{"formula": "amorphous In-Zn oxide (In:Zn = 1:3)", "case": "Zn atom (neighbours O at 1.90, 1.98 and 1.98 Å; H at 1.67 Å; nearest metal Zn at 2.82 Å; 1.67 Å from the defect) at an O vacancy holding one H (charge +1; as H on metal; the missing O was bonded to 1 In and 3 Zn; nearest metals Zn at 1.8 Å, In at 2.1 Å, Zn at 2.5 Å, Zn at 2.6 Å and Zn at 2.9 Å)", "xc": "HSE06 ΔSCF on r²SCAN geometries", "remark": "not checked against measurements; a learned potential made the glass; without the cell's charged background, about 0.2 eV higher per unit of positive charge", "Zn 2p chemical shift in binding energy, referenced to the average of all Zn sites in the defect-free film [eV]": 0.17}